Ca2Pt7AlSi3 in I-4m2, #119 by r2SCAN => ε″ (interband, 0.5 eV) 30, ε″ (interband, 0.75 eV) 37, ε″ (interband, 1 eV) 32, ε″ (interband, 1.25 eV) 32, ε″ (interband, 1.5 eV) 32, ε″ (interband, 2 eV) 25